Simulation summary

compound, space group, case, method, result
MgCdSn2SbAs3, Cm, -, DFT-PBEsol, formation energy per atom -0.1 eV atom⁻¹
Ag₂SiS₃, Cc, -3% uniaxial strain along [010], r²SCAN+D3(BJ)-ATM, average high-frequency dielectric constant 6.290; mean long-wavelength refractive index 2.508